Simulation summary

When the surface reaction CHCHCHCHCHO_ads → CHCCHCHCHO_ads + H_ads on single-crystal Mo(110) is calculated with r2SCAN+rVV10//rev-vdW-DF2 (remark: not checked against measurements), the reaction energy relative to isolated adsorbed species, without coadsorbate interactions is -0.77 eV. When the reaction CH3CH* → CH3* + CH* on Si-terminated CoSi2(111) is calculated with RPBE//rev-vdW-DF2 (remark: not checked against measurements), the reaction energy relative to isolated adsorbed species, without coadsorbate interactions is 0.73 eV. When the reaction Ti(N(CH3)2)(NH)* → Ti(N(CH3)2)N* + H* on N/Ti-terminated TiN(100) is calculated with rev-vdW-DF2 (remark: this method puts whole depositions too far uphill), the reaction energy relative to isolated adsorbed species, without coadsorbate interactions is 0.86 eV. When the reaction Si-O + H2 → Si-H + H-O of one molecule with one Si-O bond in SiO2 (amorphous) (at one 1.62 Å bond picked for a low transition state, with the attacked Si bonded to 4 O, and the leaving O to 2 Si at an angle of 132° to the bond) is calculated with PBE0-D3(BJ) on r2SCAN+rVV10 geometries (remark: the same calculation in r2SCAN+rVV10 missed its lab check on reaction energies; a learned potential made the glass), the net reaction energy E_rxn (reference: molecule in vacuum and empty glass matrix, negative values favorable) is 0.43 eV. We ran ωB97M-V//r2SCAN+rVV10 on the etch step (*Ge)SiCl3 + Cl2(g) → *GeCl + SiCl4(g) (Cl2 breaking the last Si-Ge back bond; once the site has reacted with 2 Cl2; Ge in place of two of the site's Si neighbours) on Si(100)-(2×1) surface with every surface dimer terminated by one Cl per atom (1.18 nm² cell) (remark: not checked against measurements; includes the strain of a crowded layer) and found that its ΔE (separated reactants → separated products) is -3.82 eV. When the surface reaction CH3C(N)NCHO_ads → CH3C(N)NCO_ads + H_ads on single-crystal Cu(111) is calculated with r2SCAN+rVV10//rev-vdW-DF2 (remark: not checked against measurements), the reaction energy relative to isolated adsorbed species, without coadsorbate interactions is 0.60 eV. We ran optB88-vdW//rev-vdW-DF2 on scission of surface-bound CCHCH(C)O into surface-bound CCHCHO and a carbon adatom on Ru(0001) (remark: not checked against measurements) and found that its reaction energy relative to isolated adsorbed species, without coadsorbate interactions is -0.81 eV. We ran RPBE//rev-vdW-DF2 on the dissociation step *CCHCHCCCO → *CCHCHCC + *CO on the (211) facet of Ir (remark: not checked against measurements) and found that its reaction energy relative to isolated adsorbed species, without coadsorbate interactions is -1.74 eV. We ran r2SCAN on r2SCAN+rVV10 geometries on the reaction Si-CH3 + H2O → Si-OH + CH4 of one molecule with one Si-CH3 bond in amorphous SiCN:H dielectric whose H atomic fraction is 39% (represented by Si36N22C28H54) (at one 1.87 Å bond picked for a low transition state, with the attacked Si bonded to 2 N and 2 C, and the leaving C to 3 H and 1 Si at angles of 109°, 110° and 114° to the bond) (remark: the same calculation in r2SCAN+rVV10 missed its lab check on reaction energies; the glass is a bond-switching model) and found that its reaction energy (relative to the gas-phase molecule and pristine glass, by-product in the gas phase, negative if exothermic) is -1.56 eV. We ran HSE06-D3(BJ)//r2SCAN+rVV10 on the reaction RuCp2 → C10H9Ru* + H* (by C-H scission; RuCp2 = bis(cyclopentadienyl)ruthenium) on Cu2O(100) with a bridging OH density of 5.6 nm⁻², as a model of the native oxide on Cu (1.43 nm² cell) (remark: not checked against measurements) and found that its energy of the adsorbed products relative to the separated reactants, with surface annealing is -0.95 eV. We ran optB88-vdW//rev-vdW-DF2 on the formation of 2 carbon adatoms from surface-bound C2 on the Si-terminated (110) facet of Mo3Si (remark: not checked against measurements) and found that its reaction energy relative to isolated adsorbed species, without coadsorbate interactions is 1.43 eV. We ran r2SCAN+rVV10 on the reaction [C5H9O2]* + MoO2Cl2 → Cl* + [C5H9O2]MoO2Cl at a full inhibitor layer of pivalic acid (bound by tBuCOOH + NH2* → C5H9O2* + NH3; 3.4 per nm²) on amorphous Si3N4 with 4.3 NH2 and 4.3 NH per nm² (1.16 nm² cell) (remark: not checked against measurements; its edge-sharing tetrahedra may be unusually reactive; one patch of a glass that a learned potential made; the by-product is still bonded; the slab has a lower form) and found that its relative energy of the intermediate still holding the byproduct (separated reactants = 0) is 1.01 eV. We ran r2SCAN+rVV10//rev-vdW-DF2 on the reaction cyclo[CCCHCHCHCH]* → CCHCHCHCHC* on Si-terminated TiSi(210) (axes b < c < a) (remark: not checked against measurements) and found that its reaction energy relative to isolated adsorbed species, without coadsorbate interactions is -0.10 eV. We ran r2SCAN+rVV10//rev-vdW-DF2 on the reaction EtCpH* → (EtCp)* + H* on Rh(111) (EtCpH: 1-ethylcyclopentadiene) (remark: not checked against measurements; the slab's lower magnetic state isn't used) and found that its reaction energy relative to isolated adsorbed species, without coadsorbate interactions is -0.71 eV. When CHCHCHCHC* dissociation into CHCHCHC* and CH* on the Al/Ir-terminated IrAl(110) surface is calculated with r2SCAN+rVV10//rev-vdW-DF2 (remark: not checked against measurements), the reaction energy relative to isolated adsorbed species, without coadsorbate interactions is 0.28 eV. We ran optB88-vdW//rev-vdW-DF2 on the loss of one H atom from adsorbed CH2CCHCCH to the Al/Co-terminated CoAl(110) surface, leaving CHCCHCCH* and H* (remark: not checked against measurements) and found that its reaction energy relative to isolated adsorbed species, without coadsorbate interactions is -0.30 eV.